Computed values

## bare Au(111), ordered monolayer of the carboxylic acid C13H10O2 (R-COOH → RCOO* + ½ H2, R = biphenyl-4-yl), 4.58 molecules per nm², 2 per cell
BEEF-vdW on rev-vdW-DF2 geometries results
remark: this kind of calculation missed its lab check; such changes were mostly too negative; without the herringbone reconstruction
change in work function on coating: -0.93 eV

## clean Ta-terminated θ-TaN(0001), ordered monolayer of the amine C10H6F17N (R-NH2 → RNH2*, R = 1H,1H,2H,2H-perfluorodecyl), 3.84 molecules per nm², 2 per cell
optB88-vdW on rev-vdW-DF2 geometries results
remark: this kind of calculation missed its lab check; such changes were mostly too negative; noisy by about 0.05 eV
change in work function on coating: -1.02 eV

## (001) face of bare monoclinic WO3, ordered monolayer of the carboxylic acid C12H22O2 (R-COOH → RCOO* + H*, R = undec-10-enyl, H* on a surface anion), 3.69 molecules per nm², 2 per cell
optB88-vdW on rev-vdW-DF2 geometries results
remark: this kind of calculation missed its lab check; such changes were mostly too negative; protons moved, so the layer isn't quite the equation's product
change in work function on coating (the step in the vacuum level, with no band bending): -1.54 eV

## OH/NH-terminated β-Si3N4(0001) (6.0 and 6.0 nm⁻², respectively), ordered monolayer of the aminosilane C15H33NSi (O-H* + R-SiMe2(NMe2) → O-SiMe2R* + HNMe2, R = undec-10-enyl), 2 molecules per nm², 1 per cell
r2SCAN+rVV10 on rev-vdW-DF2 geometries results
remark: this kind of calculation missed its lab check; such changes were mostly too negative
change in work function on coating (the step in the vacuum level, with no band bending): -0.98 eV

## bare WC(0001), ending in W, ordered monolayer of the phosphonic acid C12H27O3P (R-PO(OH)2 → RPO3H* + ½ H2, R = dodecyl), 4.55 molecules per nm², 1 per cell
optB88-vdW on rev-vdW-DF2 geometries results
remark: this kind of calculation missed its lab check; such changes were mostly too negative; noisy by about 0.05 eV
change in work function on coating: -2.84 eV

## bare anatase TiO2(101), ordered monolayer of the carboxylic acid C7HF5O2 (R-COOH → RCOO* + H*, R = pentafluorophenyl, H* on a surface anion), 3.45 molecules per nm², 2 per cell
r2SCAN+rVV10 on rev-vdW-DF2 geometries results
remark: this kind of calculation missed its lab check; such changes were mostly too negative
change in work function on coating (the step in the vacuum level, with no band bending): 0.00 eV

## bare Pt(111), ordered monolayer of the carboxylic acid C7H5F9O2 (R-COOH → RCOO* + ½ H2, R = 1H,1H,2H,2H-perfluorohexyl), 2.5 molecules per nm², 1 per cell
r2SCAN+rVV10 on rev-vdW-DF2 geometries results
remark: this kind of calculation missed its lab check; such changes were mostly too negative
change in work function on coating: -0.15 eV

## (111) face of bare silver, ordered monolayer of the alkyne C20H38 (R-C≡CH → RCC* + ½ H2, R = octadecyl), 5.56 molecules per nm², 2 per cell
r2SCAN+rVV10 on rev-vdW-DF2 geometries results
remark: this kind of calculation missed its lab check; such changes were mostly too negative
change in work function on coating: -1.65 eV

## bare Ta(110), ordered monolayer of the carboxylic acid C13H23F3O2 (R-COOH → RCOO* + ½ H2, R = 12,12,12-trifluorododecyl), 3.72 molecules per nm², 2 per cell
rev-vdW-DF2 results
remark: this kind of calculation missed its lab check; such changes were mostly too negative; a carboxylate has bent over, and binds through its carbon too
change in work function on coating: -0.28 eV

## diamond(111) with complete H termination of the top C atoms, one H each, ordered monolayer of the alkene C8H8 (C-H* + R-CH=CH2 → C-CH2CH2R*, R = phenyl), 5.21 molecules per nm², 2 per cell
optB88-vdW on rev-vdW-DF2 geometries results
remark: this kind of calculation missed its lab check; such changes were mostly too negative
change in work function on coating (the step in the vacuum level, with no band bending): -0.29 eV

## bare Ir(111), ordered monolayer of the phosphonic acid C6H7O3P (R-PO(OH)2 → RPO3* + H2, R = phenyl), 4.49 molecules per nm², 2 per cell
BEEF-vdW on rev-vdW-DF2 geometries results
remark: this kind of calculation missed its lab check; such changes were mostly too negative
change in work function on coating: -1.81 eV

## hydroxylated (0001) surface of α-Al2O3 with a bridging OH coverage of 15.3 per nm², ordered monolayer of the aminosilane C15H33NSi (O-H* + R-SiMe2(NMe2) → O-SiMe2R* + HNMe2, R = undec-10-enyl), 3.41 molecules per nm², 2 per cell
rev-vdW-DF2 results
remark: this kind of calculation missed its lab check; such changes were mostly too negative
change in work function on coating (the step in the vacuum level, with no band bending): 0.75 eV

## pristine (001) surface of β-Mo2N, ordered monolayer of the thiol C18H38S (R-SH → RS* + ½ H2, R = octadecyl), 3.69 molecules per nm², 2 per cell
BEEF-vdW on rev-vdW-DF2 geometries results
remark: this kind of calculation missed its lab check; r2SCAN+rVV10's magnetism here may be an artefact; such changes were mostly too negative
change in work function on coating: -0.81 eV

## clean wurtzite ZnO(10-10) slab, ordered monolayer of the thiol C6H6S (R-SH → RS* + H*, R = phenyl, H* on a surface anion), 2.98 molecules per nm², 1 per cell
optB88-vdW on rev-vdW-DF2 geometries results
remark: this kind of calculation missed its lab check; such changes were mostly too negative
change in work function on coating (the step in the vacuum level, with no band bending): -0.68 eV

## unfunctionalized GaN(10-10), ordered monolayer of the alcohol C18H38O (R-OH → RO* + H*, R = octadecyl, H* on a surface anion), 3.04 molecules per nm², 1 per cell
r2SCAN+rVV10 on rev-vdW-DF2 geometries results
remark: this kind of calculation missed its lab check; such changes were mostly too negative
change in work function on coating (the step in the vacuum level, with no band bending): -0.12 eV

## unfunctionalized TiN(100), ordered monolayer of the carboxylic acid C12H25NO2 (R-COOH → RCOO* + ½ H2, R = 11-aminoundecyl), 3.74 molecules per nm², 1 per cell
BEEF-vdW on rev-vdW-DF2 geometries results
remark: this kind of calculation missed its lab check; such changes were mostly too negative
change in work function on coating: -0.17 eV